ωB97X-D3(BJ) run on gaseous BrO2⁻, singlet, anion of: bromine dioxide finished: Br-O distance (center to ligand) = 1.704 Å, O-Br-O angle = 111 degrees